Simulation summary

zinc-blende ZnS(110), with one H2S for each top Zn, a third of them split into SH and H, recoil ejection of Zn(SH) from the surface, single trajectory, recoil energy 10.83 eV, whole Zn(SH) group kicked along the outward surface normal, 3 Zn–S bonds to the surface, group's Zn atom 2.71 Å below the topmost atom, 1.22 nm² cell, 0 K by r2SCAN molecular dynamics → force pulling the Zn(SH) back (at 12.85 fs) 1.49 eV/Å, force pulling the Zn(SH) back (at 22.99 fs) 2.19 eV/Å, force pulling the Zn(SH) back (at 35.73 fs) 2.35 eV/Å, force pulling the Zn(SH) back (at 48.92 fs) 2.25 eV/Å, force pulling the Zn(SH) back (at 62.12 fs) 2.33 eV/Å, force pulling the Zn(SH) back (at 77.52 fs) 2.12 eV/Å